r²SCAN+rVV10 predicts that tetragonal K$_{2}$MnI$_{5}$(100) surface (I4mm) (4.2-Å-thick slab) has an E$_{vac}$ − E$_{CBM}$ of 5.5 eV. r2SCAN meta-GGA gives monoclinic Rb$_{2}$MoO$_{2}$S$_{2}$(001) surface (C2/c) (12.7-Å-thick slab) an E$_{vac}$ − E$_{CBM}$ of 3.3 eV. HSE06 hybrid DFT gives the (11-20) surface of Y2CN2O2 (P-3m1) (7.4 Å film) an E$_{vac}$ − E$_{CBM}$ of 1.3 eV. DFT (PBEsol) gives gamma-copper(I) iodide(110) surface (6.3-Å-thick slab) an E$_{vac}$ − E$_{CBM}$ of 4.0 eV. Experiment gives CuI (F-43m) an electron affinity of 2.1 eV. DFT-LDA gives trigonal CdZn$_{2}$Se$_{3}$(11-20) surface (P3m1) (4.1-Å-thick slab) an E$_{vac}$ − E$_{CBM}$ of 3.9 eV. MGGAC predicts that the (11-20) surface of Ca2Zn2SiGe (P-6m2) (4.2 Å film) has an E$_{vac}$ − E$_{CBM}$ of 3.0 eV. DFT (PBEsol) gives tetragonal AgCd$_{2}$AlSe$_{4}$(100) surface (I-42m) (15.0-Å-thick slab) an E$_{vac}$ − E$_{CBM}$ of 5.1 eV. r2SCAN meta-GGA predicts that pyrite-type iron ditelluride(001) surface (Pa-3) (12.4-Å-thick slab) has an E$_{vac}$ − E$_{CBM}$ of 4.4 eV. DFT-LDA gives a two-dimensional crystal of stibnite antimony trisulfide (2-layer stack) an E$_{vac}$ − E$_{CBM}$ of 4.5 eV. r2SCAN meta-GGA predicts that trigonal SnSiGe$_{2}$(10-10) surface (P-3m1) (film thickness: 10.7 Å, termination: H) has an E$_{vac}$ − E$_{CBM}$ of 3.9 eV. HSE06 hybrid DFT predicts that trigonal KLiHgF$_{6}$(11-20) surface (P312) (5.4-Å-thick slab) has an E$_{vac}$ − E$_{CBM}$ of 7.3 eV. TASK gives tetragonal Cd$_{2}$HgSSe$_{2}$(100) surface (I-4m2) (8.5-Å-thick slab) an E$_{vac}$ − E$_{CBM}$ of 3.9 eV. MVS predicts that rhombohedral KRhTe$_{2}$(11-20) surface (R3m) (10.2-Å-thick slab) has an E$_{vac}$ − E$_{CBM}$ of 3.5 eV. r2SCAN meta-GGA predicts that tetragonal Au$_{2}$ZnAt$_{4}$(101) surface (I-42m) (11.4-Å-thick slab) has an E$_{vac}$ − E$_{CBM}$ of 3.9 eV. r2SCAN meta-GGA gives a two-dimensional crystal of monoclinic rhodium(III) bromide (RhBr$_{3}$) (C2/m) (4-layer stack) an E$_{vac}$ − E$_{CBM}$ of 4.7 eV. r2SCAN meta-GGA gives trigonal Si$_{4}$CGe$_{3}$(11-20) surface (P3m1) (3.7-Å-thick slab) an E$_{vac}$ − E$_{CBM}$ of 4.4 eV. HSE06 hybrid DFT gives the (110) surface of Pb2SeTe (P4/nmm) (9.4 Å film) an E$_{vac}$ − E$_{CBM}$ of 3.6 eV. HISS predicts that monoclinic RbTlS(110) surface (C2/m) (4.2-Å-thick slab) has an E$_{vac}$ − E$_{CBM}$ of 1.9 eV. rSCAN predicts that tetragonal RbClF(001) surface (I4/mmm) (9.2-Å-thick slab) has an E$_{vac}$ − E$_{CBM}$ of 2.4 eV. SOGGA predicts that tetragonal Pb$_{4}$GeSe$_{5}$(100) surface (I4) (9.5-Å-thick slab) has an E$_{vac}$ − E$_{CBM}$ of 3.5 eV. DFT (PBEsol) predicts that the (010) surface of SrN6 (Fddd) (14.4 Å film) has an E$_{vac}$ − E$_{CBM}$ of 2.3 eV. optB88-vdW predicts that the (010) surface of HgZn2O3 (Fdd2) (10.2 Å film) has an E$_{vac}$ − E$_{CBM}$ of 4.5 eV. r2SCAN meta-GGA predicts that tetragonal CdZn$_{4}$S$_{4}$Se(100) surface (I-4m2) (5.8-Å-thick slab) has an E$_{vac}$ − E$_{CBM}$ of 3.6 eV. HSE06 hybrid DFT predicts that the (110) surface of In2SnS (I-42d) (4.4 Å film) has an E$_{vac}$ − E$_{CBM}$ of 3.5 eV.